Computed values

[DFT (PBEsol)] InAlTe2 (I4/mcm) (remark: without LO-TO splitting): highest phonon wavenumber at q = 0 (without LO–TO splitting) = 330 1/cm
[MACE-MPA-0 (machine-learned potential)] C3Mo2TiV3 (P3m1): G_VRH = 90.25 GPa, Hill-averaged Young's modulus = 241.6 GPa, elastic constant C11 = 425.6 GPa, elastic constant C12 = 157.5 GPa, elastic constant C13 = 164.6 GPa, elastic constant C33 = 417.6 GPa